Simulation summary

According to rev-vdW-DF2, SiClI* dissociation to SiI* + Cl* on the Ti5Si3(0001) surface exposing both Si and Ti (remark: this method missed its lab check; the program warned about an electronic state; no saddle, and the path may rise further) has a proposed-path barrier height above the adsorbed initial state of 0.24 eV. At the HSE06 on r2SCAN geometries level, interstitial La in amorphous ZrO2 (q = +3, mean over supercells) (remark: not checked against measurements; a learned potential made the glass; a lower path may be missing) shows an Em for migration 10 Å away from the lowest-energy site of 6.12 eV. At the optB88-vdW//rev-vdW-DF2 level, the reaction CoCp2* → Co(Cp)* + (Cp)* on Co/Si-terminated CoSi(100) precovered with 6.4 Cl per nm² (A = 1.56 nm²) (remark: the same calculation in rev-vdW-DF2 missed its lab check on clean surfaces' barriers; any barrier to entering the layer is left out; DFT didn't follow the whole path) shows a saddle-point energy with respect to the gaseous reactant of -0.03 eV. According to dielectric-dependent r2SCAN hybrid on r2SCAN geometries, Si on P's site at the perfect screw dislocation in indium phosphide in F-43m (Burgers vector 1/2⟨110⟩, line along ⟨110⟩, core structure: glide set, reconstructed with a double period, one defect per 16.7 Å of line) (remark: the same calculation in r2SCAN missed its lab check in Si; the core shifts or is rebuilt, so it depends on the defects' spacing) has an Eb to the dislocation (Eb > 0 attractive), EF at midgap, q_core = +1, q_bulk = -1 of 0.82 eV.